[r2SCAN] gamma-Cu₅Zn₈: net magnetization = 0.00 μ_B/atom
[r2SCAN] lutetium yttrium copper oxide (LuY₂CuO₆) in Cmme: density = 6.68 g/cm^3, decomposition energy ΔE_d (compound minus competing phases) = 101 meV atom⁻¹, cohesive energy = 6.34 eV per atom